Calculated properties

CoPtSi4 (R-3m, no. 166) | r2SCAN | Drude plasma energy ħΩ_p: 4.86 eV | RMS Fermi velocity: 8.68 ×10⁵ m/s | product of electrical resistivity ρ and carrier mean free path λ: 18.4 ×10⁻¹⁶ Ω m² | lowest Drude plasma frequency: 4.17 eV | max. plasma freq.: 5.18 eV | figure of merit ρλ along the optimal transport axis: 16.2 ×10⁻¹⁶ Ω m²
HfTi2PtN (P4/mmm, no. 123) | r2SCAN | mean atomic volume: 14.6 Å³/atom
La2Pd2In (Cmmm, no. 65) | r2SCAN | optical reflectivity R at 450 nm: 41 % | optical reflectivity R at 550 nm: 48 % | optical reflectivity R at 633 nm: 49 % | optical reflectivity R at 650 nm: 51 %
Li4Ti3V3Sb2O16 (P1, no. 1) | r²SCAN+U | calculated E_gap: 1.05 eV
CaAuZnAl2 (I4mm) | r2SCAN | magnitude of CQ(Zn): 4.85 MHz | highest nuclear quadrupole resonance frequency of zinc: 1.46 MHz | Vzz at the Al nucleus: -0.57 ×10²¹ V/m² | (Vxx − Vyy)/Vzz at the Al site: 0.32 | magnitude of CQ(Al): 2.02 MHz | highest nuclear quadrupole resonance frequency of aluminum: 0.595 MHz
LuBiO3 (R3c) | r2SCAN | splitting of the top two valence bands: 0.00 eV
C6O10N10F2 (P2_1/c, no. 14) | r²SCAN+rVV10 shifted to the HSE06 gap | static refractive index n(0): 1.75 | electronic dielectric constant: 3.05 | refractive index n (λ = 589 nm): 1.79 | Δn(λ → ∞): 0.175 | 589 nm birefringence: 0.208 | Vd: 21
CaRh6As4 (P-6m2, no. 187) | r2SCAN | Ca-3d N(EF) per eV per Ca atom: 0.17 | Rh-4d N(EF) per eV per Rh atom: 0.61 | As-4s N(EF) per eV per As atom: 0.026 | As-4p N(EF) per eV per As atom: 0.26
Ba2BiVO6 (Cmc2_1, no. 36) | r2SCAN | electron effective mass: 1.40 m_0
Na3LaNd2Se6 (C2/m, no. 12) | r²SCAN+rVV10 | splitting of the top two valence bands: 0.00 eV
MgHfRh2 (Fm-3m, no. 225) | r2SCAN | perceptual lightness L*: 69 | CIELAB red-green coordinate a*: 20 | b* coordinate in CIELAB colour space: -4 | C*ab: 21
Ba4NpS6 (R-3c) | r²SCAN+rVV10 | second-order elastic constant C11: 71.1 GPa | second-order elastic constant C12: 31.8 GPa | second-order elastic constant C13: 29.9 GPa | second-order elastic constant C33: 97.5 GPa | second-order elastic constant C44: 29.7 GPa | second-order elastic constant C14: 0.9 GPa